Crystal	Space group	Method	Remark	Direct absorption at 589 nm [per μm]	Efficiency of an ideal solar cell 0.5 μm thick by direct absorption [%]
B1 PbTe	-	r2SCAN+rVV10 shifted to the HSE06 gap	-	71	27.7
GaAl3P4	P-43m	r2SCAN shifted to the HSE06 gap	-	0.00	8.3
KSrHgSb	F4̄3m, No. 216	r2SCAN+rVV10 shifted to the HSE06 gap	-	69	30.9
Tm₂HgSe₄	Fd3̄m, No. 227	r2SCAN+rVV10 shifted to the HSE06 gap	-	3.1	18.5
MgIn₂Se₄	Fd3̄m, No. 227	r2SCAN+rVV10 shifted to the HSE06 gap	-	0.28	15.2
Ge₃P₄	P4̄3m, No. 215	r2SCAN shifted to the HSE06 gap	-	12	19.2
Ba2CaIrO6	Fm-3m	r2SCAN shifted to the HSE06 gap	-	0.62	15.8
LaCo₃Cr₄O₁₂	Im3̄, No. 204	r2SCAN+U shifted to the HSE06 gap	-	0.00	16.0
K₄BaPu₃O₁₂	Im3̄m, No. 229	r2SCAN shifted to the HSE06 gap	-	0.00	15.8
Zr₆In₂S	Fm3̄m, No. 225	r2SCAN shifted to the HSE06 gap	The value of refractive_index_at_long_wavelengths lies beyond what a crystal can have, so it's doubtful	51	0.4
VIrSi	F4̄3m, No. 216	r2SCAN shifted to the HSE06 gap	-	22	11.2
MgTiRhIn	F4̄3m, No. 216	r2SCAN shifted to the HSE06 gap	-	92	11.3
Pr₃Au₃Sb₄	I4̄3d, No. 220	r2SCAN+rVV10 shifted to the HSE06 gap	-	73	22.0
ScMgRhSn	F4̄3m, No. 216	r2SCAN shifted to the HSE06 gap	-	69	7.6
Tl₂HgPdF₆	Fm3̄m, No. 225	r2SCAN shifted to the HSE06 gap	-	0.00	7.6
RbAu	Pm3̄m, No. 221	r2SCAN shifted to the HSE06 gap	-	8.5	1.0
Ag₃AsO₄	P4̄3n, No. 218	r2SCAN shifted to the HSE06 gap	-	2.1	26.1
Cs₂TeAt₆	Fm3̄m, No. 225	r2SCAN+rVV10 shifted to the HSE06 gap	-	30	22.5
CoHf₆Cl₁₅	Im3̄m, No. 229	r2SCAN shifted to the HSE06 gap	-	2.1	20.0
K₃BiTe₃	P2₁3, No. 198	r2SCAN+rVV10 shifted to the HSE06 gap	-	0.00	18.4
Ce₂O₃	Ia3̄, No. 206	r2SCAN+U shifted to the HSE06 gap	-	0.00	8.8
Bi₁₃O₂₀	I23, No. 197	r2SCAN shifted to the HSE06 gap	-	0.00	7.0
ordered Ga₀.₇₅Al₀.₂₅P	P4̄3m, No. 215	r2SCAN shifted to the HSE06 gap	-	0.00	7.8
ThRhBi	F4̄3m, No. 216	r2SCAN+rVV10 shifted to the HSE06 gap	-	75	27.9
Rb₂TlRhCl₆	Fm3̄m, No. 225	r2SCAN+rVV10 shifted to the HSE06 gap	-	0.00	13.4
Cs₂InCmI₆	Fm3̄m, No. 225	r2SCAN+rVV10 shifted to the HSE06 gap	-	0.00	5.9
MgRh₂Se₄	Fd3̄m, No. 227	r2SCAN shifted to the HSE06 gap	-	9.8	22.7
Cs₂HgTe	Fm3̄m, No. 225	r2SCAN+rVV10 shifted to the HSE06 gap	-	0.00	8.2
Dy2V2O7	Fd-3m	r2SCAN+U shifted to the HSE06 gap	-	0.00	7.1
TaRuAs	F4̄3m, No. 216	r2SCAN shifted to the HSE06 gap	-	1.5	15.1
zinc-blende CdS	F4̄3m, No. 216	r2SCAN shifted to the HSE06 gap	-	0.00	19.7
SrPo	Fm-3m	r2SCAN+rVV10 shifted to the HSE06 gap	-	0.00	11.6